LiTaO₃ (lithium tantalum oxide) in R3c, rhombohedral, LiNbO3-type structure, in tension along [2-1-10], other stresses relaxed | r2SCAN | transverse strain (along [01-10], at 10% tensile strain) -0.3 % | transverse strain (along [01-10], at 12.5% tensile strain) -0.3 % | transverse strain (along [01-10], at 15% tensile strain) -0.4 %